With r2SCAN+rVV10, we obtain for an F atom (bonded to Hf of the surface) of reacted hexafluorobutadiene (split into C4F5 (on Hf and O) and F (on Hf)) on pristine (-111) facet of m-HfO2 (adsorbed at a surface density of 0.76 × 10¹⁴ per cm²) (remark: other products may be lower) a bond length F-Hf (to the surface) of 1.93 Å and a height above the adsorbate-free surface's top heavy atom of 1.0 Å.